According to HSE06 with spin-orbit coupling, LiBi4Nb3O14 (C2/c, No. 15) has a band gap with spin-orbit coupling in HSE06 of 3.76 eV, a spin splitting at the valence edge in HSE06 of 0.000 meV, a linear coefficient of the valence edge's spin splitting in HSE06 of 0.00 eV Å, a share of Rashba's pattern in the valence edge's spins in HSE06 of 0.00 %, a spin splitting at the conduction edge in HSE06 of 0.000 meV and a linear coefficient of the conduction edge's spin splitting in HSE06 of 0.00 eV Å. In experiments on LiBi4Nb3O14 (C2/c), the band gap is 3.0 eV.